Simulation summary

Formula	Symmetry	Method	Remark	Net moment [μB per atom]
Ba₆ZrO₈	Fm3̄m	r2SCAN	-	0.00
ErPbH	P4/nmm	r²SCAN+rVV10	4f moments left out	0.00
CuSe2	Pa-3	r2SCAN	-	0.00
Sr₃Y₄O₉	R32	r²SCAN+rVV10	-	0.00